Calculated properties

| formula | symmetry | case | theory | remark | result | measured |
|---|---|---|---|---|---|---|
| trigonal Zr₃S₃Se₂Te | P3m1 | (0001) in-plane biaxial strain of -0.8% | r2SCAN+D3(BJ) | - | lowest optical phonon at the zone centre (negative if imaginary) 21.88 cm⁻¹ | - |
| monoclinic Sc₄PTe₄ | C2/m | - | PET-MAD-S 1.6 (machine-learned potential) | - | lowest optical phonon at the zone centre (negative if imaginary) 66.17 cm⁻¹ | - |
| wurtzite BeO | P63mc | -0.75% uniaxial strain along [0001] | r2SCAN | - | lowest optical phonon at the zone centre (negative if imaginary) 340.7 cm⁻¹; mean lattice thermal conductivity at 300 K 365.3 W/(m K); lattice thermal conductivity across the c axis at 300 K 364.5 W/(m K); lattice thermal conductivity along the c axis at 300 K 366.9 W/(m K); mean lattice thermal conductivity at 300 K with a single isotope of each element 373.8 W/(m K) | unstrained BeO (P63mc): thermal conductivity 209 W/(m K) (311 K), thermal conductivity 2.5 W/(cm K), or 250 W/(m K) (approximate); unstrained BeO (bromellite, P63mc): thermal conductivity 370 W/(m K) (in the basal plane) |
| tetragonal KMnSe₂ | I4̄m2 | - | HISS | doubtful: it relaxed to a cell whose proportions differ from the given one's by over 8% | lowest optical phonon at the zone centre (negative if imaginary) -26.82 cm⁻¹ | - |
| Hf2PtSe3Te3 | Cm | -3% uniaxial strain along [010], other dimensions held | r2SCAN+D3(BJ) | - | lowest optical phonon at the zone centre (negative if imaginary) 43.64 cm⁻¹ | - |
| cubic WCo₂ | Fd3̄m | constrained to the TaCo₂ lattice | r2SCAN | - | lowest optical phonon at the zone centre (negative if imaginary) 89.68 cm⁻¹ | - |
| Sc2SSe2 | Immm | - | LDA | - | lowest optical phonon at the zone centre (negative if imaginary) 112.6 cm⁻¹ | - |
| TlSbF4 | C2 | - | PBEsol | doubtful: it relaxed to a cell whose proportions differ from the given one's by over 8% | lowest optical phonon at the zone centre (negative if imaginary) 42.54 cm⁻¹ | - |
| rhombohedral Ca₂Rh₃Al | R3̄m | - | PET-OMat-S (machine-learned potential) | - | lowest optical phonon at the zone centre (negative if imaginary) 86.24 cm⁻¹ | - |
| trigonal Lu₂O₂Te | P3̄m1 | under biaxial strain of +1% in the (101̄0) plane, other dimensions fixed | PET-OMat-S (machine-learned potential) | - | lowest optical phonon at the zone centre (negative if imaginary) 93.65 cm⁻¹ | - |
| trigonal Al₂Tl₂SSe₃ | P3m1 | - | HSEsol | - | lowest optical phonon at the zone centre (negative if imaginary) 32.10 cm⁻¹ | - |
| Ba4MnZn3Ge4 | I-42m | - | r2SCAN | - | lowest optical phonon at the zone centre (negative if imaginary) 63.54 cm⁻¹ | - |
| monoclinic AgZnAlS₃ | Cm | - | PET-OMAD-S (machine-learned potential) | - | lowest optical phonon at the zone centre (negative if imaginary) 50.88 cm⁻¹ | - |
| trigonal In₄N₂PAs | P3m1 | - | r2SCAN | - | lowest optical phonon at the zone centre (negative if imaginary) 35.07 cm⁻¹ | - |
| HfNb2Mo | P4/mmm | - | PBEsol | - | lowest optical phonon at the zone centre (negative if imaginary) 103.4 cm⁻¹ | - |
| NiAs-type AlAs | - | +1% axial strain in the [0001] direction | LDA | - | lowest optical phonon at the zone centre (negative if imaginary) 156.5 cm⁻¹ | - |
| rhombohedral MgCdZnSe₃ | R3m | - | HSE06 | - | lowest optical phonon at the zone centre (negative if imaginary) 37.86 cm⁻¹ | - |
| In2GaAlP4 | Pm | -3% uniaxial strain along [010] | LDA | - | lowest optical phonon at the zone centre (negative if imaginary) 48.38 cm⁻¹ | - |
| tetragonal Cs₂SbO₃F | I4mm | - | SevenNet-0 (machine-learned potential) | - | lowest optical phonon at the zone centre (negative if imaginary) 62.10 cm⁻¹ | - |
| tetragonal Sc₂NiAl | P4/mmm | constrained to the Sc₂NiIn lattice | HSE06 | - | lowest optical phonon at the zone centre (negative if imaginary) 123.0 cm⁻¹ | - |
| lautite (CuAsS) | Pnma | - | PBEsol | - | lowest optical phonon at the zone centre (negative if imaginary) 43.03 cm⁻¹; mean lattice thermal conductivity at 300 K 9.480 W/(m K); mean lattice thermal conductivity at 300 K with a single isotope of each element 9.539 W/(m K) | - |
| HfTi4Mn | C2/m | -3.6% biaxial strain in the (001) plane, other dimensions held | MACE-MPA-0 (machine-learned potential) | - | lowest optical phonon at the zone centre (negative if imaginary) 101.7 cm⁻¹ | - |
| trigonal CsKAsH | P3m1 | constrained to the CsKPH lattice | HSE06 | - | lowest optical phonon at the zone centre (negative if imaginary) 53.50 cm⁻¹ | - |
| SeOF2 | P1 | - | PET-OMat-S+D3(BJ) (machine-learned potential) | - | lowest optical phonon at the zone centre (negative if imaginary) 93.68 cm⁻¹ | - |
| trigonal Sn₂PtSe₆ | P3̄1m | (0001) in-plane biaxial strain of +0.75% | LDA | - | lowest optical phonon at the zone centre (negative if imaginary) 50.78 cm⁻¹ | - |
| monoclinic NaHS | P2₁/m | - | r2SCAN | - | lowest optical phonon at the zone centre (negative if imaginary) 83.27 cm⁻¹; mean electronic relative permittivity 3.115; long-wavelength refractive index (mean over directions) 1.765 | - |
| orthorhombic In₃P₂As | Pmm2 | - | GFN1-xTB (tight binding) | - | lowest optical phonon at the zone centre (negative if imaginary) 33.64 cm⁻¹ | - |
| hexagonal LaAg₃Zn₂ | P6/mmm | - | HSE06 | - | lowest optical phonon at the zone centre (negative if imaginary) 39.69 cm⁻¹ | - |
| tetragonal Mn₂FeGa | P4/mmm | - | r2SCAN | doubtful: it relaxed to a cell whose proportions differ from the given one's by over 8% | lowest optical phonon at the zone centre (negative if imaginary) 178.6 cm⁻¹ | - |
| Al3NPAs | Imm2 | -1% uniaxial strain along [010] | PBEsol | - | lowest optical phonon at the zone centre (negative if imaginary) 94.40 cm⁻¹; mean lattice thermal conductivity at 300 K 20.48 W/(m K); mean lattice thermal conductivity at 300 K with a single isotope of each element 20.48 W/(m K) | - |
| Ti2Rh | I4/mmm | -3.6% biaxial strain in the (001) plane, other dimensions held | HISS | - | lowest optical phonon at the zone centre (negative if imaginary) 208.6 cm⁻¹ | - |
| triclinic Na₃LuBrCl₅ | P1 | - | HSE06 | - | lowest optical phonon at the zone centre (negative if imaginary) 56.81 cm⁻¹ | - |